Computed values

| crystal | symmetry | system | method | result |
|---|---|---|---|---|
| delta′-niobium(III) nitride | P6_3/mmc | -0.5% biaxial strain in the (11-20) plane | r2SCAN | softest optical mode frequency at q = 0 (negative if unstable) 175.4 cm⁻¹ |
| InS (indium(II) sulfide) | I4/mmm | - | PBEsol | softest optical mode frequency at q = 0 (negative if unstable) 64.07 cm⁻¹ |
| PtPdAl2 | Fm-3m | - | HSE06 | near-Fermi-level density of states (DOS, window half-width ≈ 0.2 eV) 0.261 states/eV per atom; mean carrier speed at the Fermi energy 12.24 10⁵ m/s |
| Cs2SeF4Cl2 | I4/m | - | r2SCAN | a 7.312 Å; c 9.761 Å; density 3.129 g cm⁻³; mean nearest-neighbor separation 2.287 Å |